Calculated properties

At the r2SCAN+rVV10 level, a MoSe<sub>2</sub>(0001)/Ba<sub>5</sub>Nb<sub>4</sub>O<sub>15</sub>(0001) junction shows a work of separation of 0.385 J/m², a shortest distance across of 3.42 Å and an interface dipole of 0.355 eV.